polar orthorhombic (Pca21) HfO2 with Sr on 6.25% of the cation sites and Mo on 6.25% of the cation sites, stress-free, one quasi-random Hf28Sr2Mo2O64 cell, uniform polarization reversal with oxygen crossing the cation planes, through Pbcm; LDA (remark: not checked against measurements); ferroelectric switching barrier 135.5 meV per formula unit; ΔE between final and initial polarization states, E_final − E_initial, with dopants kept on their original sites 2.7 meV per formula unit; spontaneous polarization Ps (half the switched charge along c) 67.7 μC cm⁻²